{"formula": "Ga₂Ho₆Tl", "sg": "#71", "case": "neutral Tl monovacancy (VTl)", "xc": "r²SCAN", "remark": "4f moments left out", "change of the net moment by a vacancy [μB]": 0.00}
{"formula": "Cu₆Se₈TiV (100)", "sg": "#216", "xc": "r²SCAN", "remark": "on (100), O next to Cu, H to Se", "barrier to splitting adsorbed H2O in r2SCAN [eV]": 1.84, "barrier to splitting gaseous H2O in r2SCAN [eV]": 0.90, "energy of H2O's fragments side by side in r2SCAN [eV]": 0.87, "transition-state energy for splitting H2O in r2SCAN [eV]": 0.896}